First-principles data

formula  symmetry  case  functional  result
Pt$_6$Mg$_5$Ca  Cmmm, No. 65  cadmium on the magnesium site (site 2 of 3), 1 in 15  PET-MAD-S 1.6 (machine-learned potential)  substitutional energy 0.69 eV
Zr$_2$NaAsTe$_2$  R$\bar{3}$m, No. 166  tantalum on the zirconium site, 1 in 8  MS0  average DOS within approximately ±0.4 eV of the Fermi level 0.274 states/eV per atom